DFT results

crystal & system & theory & remark & log10(net TOF / s⁻¹) at 150 °C, without competing reactions & log10(net TOF / s⁻¹) at 250 °C, without competing reactions & log10(net TOF / s⁻¹) at 350 °C, without competing reactions & log10(net TOF / s⁻¹) at 450 °C, without competing reactions \\
\hline
monoclinic HfO2(001) after amination to coverages of 3.8 nm⁻² bridging NH2 and 3.8 nm⁻² bridging OH & reaction MoO2Cl2 → MoO2Cl(H)* + Cl* (addition of the surface's O-H to its oxo ligand, with what it took from the surface in brackets, in which further bonds part too), 1.06 nm² slab cell, gas phase at 10 Pa & transition-state theory on ωB97M-V//r2SCAN+rVV10 & r2SCAN+rVV10 missed its lab check on sticking probabilities; a lower path may exist; other bonds change too; the product can fall back, so it assumes a further step that takes 1 s; the saddle may be that of another motion; the slab has a lower form; with estimated vibrations & -2.8 & -1.2 & -1.0 & -1.5 \\